Calculated properties

Q: What does r²SCAN give for petedunnite (CaZnSi₂O₆)?
A: The net magnetic moment is 0.00 μB/atom.

Task: estimate the r²SCAN result for LaPd₃Pt₂ intermetallic (space group Cmmm, orthorhombic) (species: O2).
Answer: energy given off on taking up O2 7.44 eV per molecule and mass that the first step takes up as O2 0.9 %